DFT results

## gas-phase reaction In(NEtMe)3 + HF → InF(NEtMe)2 + HNEtMe
ωB97M-V//PBE0-D3(BJ) results
remark: not checked against measurements
heat of reaction at 298 K (ΔH, negative if exothermic): -70.0 kJ mol⁻¹
ΔG_rxn at 298 K and 1 bar: -85 kJ mol⁻¹
ΔG_rxn at 500 K and 1 bar: -95 kJ mol⁻¹
ΔG_rxn at 700 K and 1 bar: -105 kJ mol⁻¹